DFT results

ordered SnS1.5Te0.5 in P3m1, neutral tin self-interstitial, 24-atom cell by rev-vdW-DF2 → DOS near EF (about ±0.4 eV) 0.372 states/eV per atom
LaAu2In2 in I4/mmm, (100) surface, 8.7 Å film by SOGGA → computed band gap 0.0 eV